Calculated properties

Task: estimate the r²SCAN result for YRu6As4 (space group P-6m2, no. 187).
Answer: bulk modulus K 218 GPa

Task: estimate the LDA result for the (111) surface of LaGaN (space group P4/nmm).
Answer: electron work function 3.16 eV

Task: estimate the r²SCAN result for Ca3Hf5C5O3 (space group P4/nmm, no. 129).
Answer: bulk modulus K 181 GPa

Task: estimate the r2SCAN+rVV10 result for Rb2CuVTe2Se2 (space group C2/c, no. 15).
Answer: net magnetic moment μ 0.00 μ_B/atom